Simulation summary

- amorphous SiO₂ with 4.1 Si-CH₃ groups/nm², reaction MoOCl4 → MoOCl4* (with its Mo=O added across a bond of the surface's Si, which opens), 1.45 nm² of surface per supercell: r²SCAN+rVV10 (remark: this method missed its lab check on barriers; an unconfirmed saddle; may include the release of crowding strain; one patch of a glass that a learned potential made; the slab may have a lower form) barrier height measured from the adsorbed state 1.29 eV, ΔETS (vs. separated reactants) 0.70 eV
- Si(100)-(2×1):NH₂,H (1 NH₂ + 1 H per dimer, all NH₂ on one side of the row), reaction N-H* + AlMe2(OiPr) → N-AlMe(OiPr)* + CH4 (first ligand exchange), simulation box cross-sectional area: 1.18 nm2: HSE06-D3(BJ)//r²SCAN+rVV10 with a CCSD(T) cluster correction (remark: r2SCAN+rVV10 missed its lab check on barriers) intrinsic activation energy (adsorbed state to transition state) 1.34 eV, transition state energy ETS referenced to the non-interacting reactants -0.32 eV, Ea,rev (from adsorbed products) 1.38 eV